We ran a mean-field microkinetic model on r²SCAN+rVV10//rev-vdW-DF2 (worse than guessing on published processes) on thermal ALD of TiN on N/Ti-terminated TiN(100) using TiBr$_4$ and then N$_2$H$_4$ (doses: 10 Pa for 2 s then 100 Pa for 10 s, with 5 s purges) (remark: this model missed its lab check; the model lacks some of a nitride's states, so a lack of growth may be false; no growth of TiN; that may be false, as this functional puts deposition too far uphill) and found that its net N atom uptake per ALD cycle at 100 °C is 0.00 atoms/nm², its net Ti atom uptake per ALD cycle at 100 °C is 0.00 atoms/nm², its net N atom uptake per ALD cycle at 200 °C is 0.00 atoms/nm², its net Ti atom uptake per ALD cycle at 200 °C is 0.00 atoms/nm², its net N atom uptake per ALD cycle at 300 °C is 0.00 atoms/nm² and its net Ti atom uptake per ALD cycle at 300 °C is 0.00 atoms/nm².

We ran a mean-field microkinetic model on RPBE//rev-vdW-DF2 (worse than guessing on published processes) on thermal ALD of TaN on N-terminated ε-TaN(10-11) from TaF5, then H2, then NH3 (doses: 10 Pa for 2 s then 100 Pa for 10 s then 100 Pa for 10 s, with 5 s purges) (remark: this model missed its lab check; the model lacks some of a nitride's states, so a lack of growth may be false; self-limited growth, off the film's composition; the amount may depend on the film's assumed reach) and found that its net N atom uptake per ALD cycle at 400 °C is 0.53 atoms/nm² and its net Ta atom uptake per ALD cycle at 400 °C is 0.32 atoms/nm².